Calculated properties

At the DFT (r2SCAN) level, Ag₇Au₅ [Pmm2] shows a maximum ρλ over the transport axes of 11.5 ×10⁻¹⁶ Ω m².

According to r2SCAN+rVV10 shifted to the HSE06 gap, Cs₂Ag₂ThSe₄ [C2/m] has a long-wavelength index of refraction of 2.41, an electronic contribution to the dielectric constant of 5.81, a RI at 589 nm of 2.61, a birefringence in the long-wavelength limit of 0.142, a birefringence (λ = 589 nm) of 0.224 and a direct absorption onset at α = 1 μm⁻¹ of 2.47 eV.

According to DFT (r2SCAN), YTiAs [P4/nmm] has a Fermi-level density of states of 0.54 per eV per atom.

According to DFT (r2SCAN), K₂IrH₂F₈ [P2₁/c] has a first-neighbor distance r(H–F) of 0.97 Å, a first-neighbor distance r(Ir–F) of 1.92 Å and a first-neighbor distance r(K–F) of 2.66 Å.

At the hybrid DFT (HSE06) level, ZrSn [Pnma] shows a theoretical band gap in the presence of spin-orbit coupling of 0.00 eV.

At the DFT (r2SCAN) level, Ba₂Mg₆Al₃ [P6̄2m] (remark: metallic, and in good metals electrons carry most of the heat) shows a B/G of 1.97, a compressional wave velocity of 4.56 km/s, a shear-wave speed cs of 2.51 km/s, a Debye-averaged speed of sound of 2.79 km/s, a Debye characteristic temperature of 271 K and a κL,min of 0.56 W/(m·K).

At the DFT (r2SCAN) level, Sr2Cu4Ge3Sb [P-4m2] shows a mean Bader atomic volume of strontium of 18.3 Å³, a mean Bader atomic volume of copper of 16.3 Å³, a mean Bader atomic volume of germanium of 22.1 Å³ and a mean Bader atomic volume of antimony of 26.0 Å³.

According to DFT (r2SCAN), Ca₄SnSb [P4/mmm] has a density of states at the Fermi energy including spin-orbit interaction of 0.50 per eV per atom.